{"formula": "reaction Cu(CF2C(O)CHC(CF3)O)(cod)* → Cu(cod)* + CF2C(O)CHC(CF3)O* on Al/Cu-terminated η2-CuAl(001) (axes b < c < a)", "case": "cod: 1,5-cyclooctadiene", "xc": "RPBE//rev-vdW-DF2", "remark": "this method puts whole depositions too far uphill", "reaction energy (each species adsorbed separately) [eV]": -0.91}
{"formula": "an extra He atom in amorphous MoN", "case": "in one cell, at the highest saddle of the easiest endless path, with nearby atoms Mo 1.83, N 1.84, N 1.96, N 1.99, Mo 2.27 Å away, without zero-point energy", "xc": "RPBE on rescaled r2SCAN geometries", "remark": "not checked against measurements; a lower path may have been missed; for H in metallic glasses such barriers are mostly above the measured ones; a learned potential made the glass", "activation energy of permeation (per atom, from He gas) [eV]": 3.79, "activation energy of diffusion [eV]": 2.56}
{"formula": "a-InGaZnO (In:Ga:Zn = 2:3:1)", "case": "Ga atom (bonded to 4 O at 1.82 to 1.90 Å), pristine structure from quench run 5", "xc": "r2SCAN", "remark": "such values missed their lab check; a learned potential made the glass", "quadrupole coupling C_Q of ⁷¹Ga [MHz]": 15.6, "field-gradient asymmetry η": 0.59}
{"formula": "reaction Si3H8* + Cl* → SiH3SiH2SiH2* + HCl* on Ni-terminated δ-Ni2Si(100) (axes b < a < c) precovered with 5.7 Cl per nm²", "case": "surface cell area 1.05 nm²", "xc": "rev-vdW-DF2", "remark": "this method missed its lab check on clean surfaces' barriers; an adsorbed state may be short-lived; it may split as it lands; the barrier may be too high, as the path starts above the reactants' lowest state; the layer rearranges into a higher form than its reference, and a lower one may exist; close to its periodic image, so may depend on the cell's size", "activation barrier from the separately adsorbed reactants [eV]": 1.59}